First-principles data

We ran r2SCAN on SrB2O2(OH)4 [C2/c] and found that its H 1s electron count per atom (filled states) is 0.4, its centre of gravity of the occupied H 1s states with respect to the top of the valence band is -5.84 eV, its B 2p electron count per atom (filled states) is 1.1, its centre of gravity of the occupied B 2p states with respect to the top of the valence band is -5.09 eV, its O 2p electron count per atom (filled states) is 5.0 and its centre of gravity of the occupied O 2p states with respect to the top of the valence band is -2.69 eV.
When orthorhombic Ga6RhRuBa2 [Immm] is calculated with r2SCAN, the Ba 5p electron count per atom (filled states) is 5.9, the Ba 5p-band center vs. EF (occupied states) is -14.07 eV, the Ru 4d electron count per atom (filled states) is 7.5, the Ru 4d-band center vs. EF (occupied states) is -2.94 eV, the Rh 4d electron count per atom (filled states) is 8.4 and the Rh 4d-band center vs. EF (occupied states) is -3.50 eV.
When tetragonal C8H9CuF8N4Sb [P4/nmm] is calculated with r2SCAN+rVV10, the C 2p electron count per atom (filled states) is 2.4, the centre of gravity of the occupied C 2p states with respect to the top of the valence band is -5.51 eV, the N 2p electron count per atom (filled states) is 3.2, the centre of gravity of the occupied N 2p states with respect to the top of the valence band is -5.25 eV, the H 1s electron count per atom (filled states) is 0.6 and the centre of gravity of the occupied H 1s states with respect to the top of the valence band is -6.47 eV.
When orthorhombic Ta2Ag2O3F6 [P212121] is calculated with r2SCAN, the F 2p electron count per atom (filled states) is 5.6 and the centre of gravity of the occupied F 2p states with respect to the top of the valence band is -3.94 eV.
We ran r2SCAN on NaCe4N5 [C2/m] and found that its Ce 5d electron count per atom (filled states) is 1.6, its Ce 5d-band center vs. EF (occupied states) is -3.06 eV, its Ce 4f electron count per atom (filled states) is 1.0, its Ce 4f-band center vs. EF (occupied states) is -1.31 eV, its N 2p electron count per atom (filled states) is 3.9 and its N 2p-band center vs. EF (occupied states) is -2.74 eV.
When monoclinic C4H15NO12Si5 [P21] is calculated with r2SCAN+rVV10, the C 2p electron count per atom (filled states) is 3.1, the centre of gravity of the occupied C 2p states with respect to the top of the valence band is -4.08 eV, the O 2p electron count per atom (filled states) is 5.2 and the centre of gravity of the occupied O 2p states with respect to the top of the valence band is -2.82 eV.
We ran r2SCAN on tetragonal ZnPt3Sr2Si4 [P-4m2] and found that its Pt 5d electron count per atom (filled states) is 9.1, its Pt 5d-band center vs. EF (occupied states) is -4.11 eV, its Zn 3d electron count per atom (filled states) is 9.9, its Zn 3d-band center vs. EF (occupied states) is -7.60 eV, its Si 3p electron count per atom (filled states) is 3.2 and its Si 3p-band center vs. EF (occupied states) is -3.44 eV.
When monoclinic MnSb2N4H8S4 [C2/c] is calculated with r2SCAN+rVV10, the N 2p electron count per atom (filled states) is 3.8, the centre of gravity of the occupied N 2p states with respect to the top of the valence band is -6.83 eV, the H 1s electron count per atom (filled states) is 0.4, the centre of gravity of the occupied H 1s states with respect to the top of the valence band is -8.03 eV, the S 3p electron count per atom (filled states) is 4.7 and the centre of gravity of the occupied S 3p states with respect to the top of the valence band is -2.60 eV.
When monoclinic C8H12N2O4S2Zn [P21] is calculated with r2SCAN+rVV10, the N 2p electron count per atom (filled states) is 3.8, the centre of gravity of the occupied N 2p states with respect to the top of the valence band is -5.56 eV, the H 1s electron count per atom (filled states) is 0.7, the centre of gravity of the occupied H 1s states with respect to the top of the valence band is -6.20 eV, the Zn 3d electron count per atom (filled states) is 10 and the centre of gravity of the occupied Zn 3d states with respect to the top of the valence band is -4.82 eV.
When Cu5Zn2Ga2 [C2/m] is calculated with r2SCAN, the Ga 4p electron count per atom (filled states) is 3.0 and the Ga 4p-band center vs. EF (occupied states) is -3.84 eV.
We ran r2SCAN on orthorhombic Ga3MnTi4 [Pmm2] and found that its Ga 4p electron count per atom (filled states) is 2.5 and its Ga 4p-band center vs. EF (occupied states) is -3.00 eV.
We ran r2SCAN on monoclinic Ti2Se3 [C2/m] and found that its Ti 3d electron count per atom (filled states) is 2.8, its Ti 3d-band center vs. EF (occupied states) is -2.73 eV, its Se 4p electron count per atom (filled states) is 4.6 and its Se 4p-band center vs. EF (occupied states) is -3.85 eV.
We ran r2SCAN on orthorhombic Nb2YN4 [Cmcm] and found that its Y 4d electron count per atom (filled states) is 1.4, its Y 4d-band center vs. EF (occupied states) is -4.36 eV, its Nb 4d electron count per atom (filled states) is 3.0, its Nb 4d-band center vs. EF (occupied states) is -4.94 eV, its N 2p electron count per atom (filled states) is 4.1 and its N 2p-band center vs. EF (occupied states) is -4.33 eV.
When tetragonal Fe5TaZr4 [P4/mmm] is calculated with r2SCAN, the Zr 4d electron count per atom (filled states) is 3.2, the Zr 4d-band center vs. EF (occupied states) is -2.20 eV, the Ta 5d electron count per atom (filled states) is 4.0, the Ta 5d-band center vs. EF (occupied states) is -2.68 eV, the Fe 3d electron count per atom (filled states) is 6.9 and the Fe 3d-band center vs. EF (occupied states) is -1.73 eV.
When rhombohedral OsLa7Cl12 [R-3] is calculated with r2SCAN+rVV10, the La 5d electron count per atom (filled states) is 1.7, the centre of gravity of the occupied La 5d states with respect to the top of the valence band is -3.60 eV, the La 4f electron count per atom (filled states) is 0.2, the centre of gravity of the occupied La 4f states with respect to the top of the valence band is -3.24 eV, the Os 5d electron count per atom (filled states) is 6.8 and the centre of gravity of the occupied Os 5d states with respect to the top of the valence band is -2.56 eV.
When rhombohedral RbSbF6 [R-3] is calculated with r2SCAN, the Rb 4p electron count per atom (filled states) is 6.0, the centre of gravity of the occupied Rb 4p states with respect to the top of the valence band is -5.62 eV, the Sb 5s electron count per atom (filled states) is 0.6, the centre of gravity of the occupied Sb 5s states with respect to the top of the valence band is -6.45 eV, the Sb 5p electron count per atom (filled states) is 0.8 and the centre of gravity of the occupied Sb 5p states with respect to the top of the valence band is -3.25 eV.